Calculated properties

trigonal ordered LaTlS0.5Se1.5 (P3m1, #156) (lattice fixed to that of Y2Tl2SSe3) was studied in ωB97X, where its computed band gap equals 6.00 eV.
ScInAl2N4 (P2/m) (at 4 GPa) was studied in WC, where its computed band gap equals 1.83 eV.
tetragonal BaSrSb (barium strontium antimonide) (P4/nmm, #129) was studied in HSE, where its computed band gap equals 0.00 eV.
Within MS0, tetragonal Ti-Nb-Co-Pd compound Ti6Nb4CoPd (I4/mmm, #139) (+1% (110) biaxial strain) is found to have a computed band gap of 0.00 eV.
Within LDA, Hf2PdSi2 (Immm) is found to have a computed band gap of 0.00 eV.
wurtzite CdS (P63mc) (-1% uniaxial strain along [11-20]) was studied in RS-DDH, where its computed band gap equals 2.26 eV. Experimentally, unstrained CdS (wurtzite, P63mc) has a band gap of 2.5 eV (bulk).
Within HSE12s, trigonal Fe-Al compound Fe7Al2 (P-3m1, #164) (+1.2% (0001) biaxial strain) is found to have a computed band gap of 0.00 eV.
Within HSEsol, orthorhombic Sr-Ir-Rh-In compound Sr2IrRhIn4 (Amm2, #38) is found to have a computed band gap of 0.00 eV.